{"compound": "a Ga dangling bond (backed by three N) near the interface of HfO2 on GaN(0001)", "system": "0.7 Å into the GaN from interface 1, the Ga face, (0001), of GaN against HfO2, total charge 0, reaction: Ga• + HF → Ga-F + H", "method": "HSE06 hybrid DFT", "remark": "one path at one site in one model; the released atom ends up bonded, not free; not checked against measurements", "energy of the initial state relative to the neutral dangling bond alone and HF in the gas [eV]": 0.00, "energy of the transition state relative to the neutral dangling bond alone and HF in the gas [eV]": 0.77}
{"compound": "Si₂Ge≡Ge• centre near the SiO2/relaxed Si0.75Ge0.25(001) interface", "system": "1.4 Å into the Si0.75Ge0.25 from interface 1, total charge 0, reaction: Ge• + HF → Ge-F + H", "method": "HSE06 hybrid DFT", "remark": "one path at one site in one model; the released atom ends up bonded, not free; not checked against measurements", "energy of the initial state relative to the neutral dangling bond alone and HF in the gas [eV]": 0.02, "energy of the transition state relative to the neutral dangling bond alone and HF in the gas [eV]": 1.78, "energy of the final state relative to the neutral dangling bond alone and HF in the gas [eV]": 0.70}